| formula | case | functional | remark | ΔE(INT3) from separated reactants, cleaved bond and new group on the center [kJ mol⁻¹] | electronic energy of the fourth transition state relative to the separated reactants (Si-N breaks and H transfer) [kJ/mol] | electronic energy ΔE of the product complex referenced to the free reactants [kJ mol⁻¹] |
|---|---|---|---|---|---|---|
| aqueous cleavage of the Si-H bond of SiH(NH2)2-H (a cluster model of hydrogen-rich nitride or polysilazane) by F⁻ | 3 further explicit waters, etchant at 1 mol/L, associative path | ωB97M-V/SMD//B3LYP-D4 | this method missed its lab check | -44.8 | -30.0 | -101.1 |